Calculated properties

harmonic transition-state theory on r2SCAN+rVV10//rev-vdW-DF2 gives the loss of one H atom from adsorbed IrH(PF3)4 to the Ir(111) surface, leaving Ir(PF3)4* and H*, at an oxygen precoverage of 5.0 atoms per nm² (lateral cell area: 1.61 nm²) (remark: the same calculation in rev-vdW-DF2 missed its lab check on clean surfaces' barriers; the saddle is mainly another motion than the bond's breaking) a log10(kf/s⁻¹) at 200 °C of 11.5, a log10(kf/s⁻¹) at 300 °C of 11.5 and a log10(kf/s⁻¹) at 400 °C of 11.5.
harmonic transition-state theory on optB88-vdW//rev-vdW-DF2 predicts that the reaction cyclo[CH2CH2CH2CHCH]* → cyclo[CH2CH2CHCHCH]* + H* on Rh(100) (remark: the same calculation in rev-vdW-DF2 missed its lab check on barriers) has a log10(kf/s⁻¹) at 200 °C of 11.0, a log10(kf/s⁻¹) at 300 °C of 11.4, a log10(kf/s⁻¹) at 400 °C of 11.6, a 300 °C reverse rate constant per site at unit coverages, log10(k/s⁻¹) of 6.9 and a log₁₀ of the surface reaction probability per collision from the gas phase at 300 °C of 0.0.